First-principles data

At the LDA level, Mg4Zn3O7 (Cm, No. 8) (+3% uniaxial strain along [001], other dimensions held) (remark: doubtful) shows a hole effective mass (harmonic mean over directions) of 1.087 m_e.
According to r2SCAN, TaHfC2 (P4/mmm, No. 123) has a density of states within about 0.2 eV of the Fermi energy of 0.247 states/eV per atom and a ⟨vF⟩ of 8.646 10⁵ m/s.
At the PBE level, GaAlO3 (C2/m, No. 12) (on the lattice of InAlO3) shows an electron effective mass of 0.23 m_e.
According to PET-OMat-S (machine-learned potential), TaNbCN (P3m1) has a mean atomic volume of 11.3 Å^3/atom.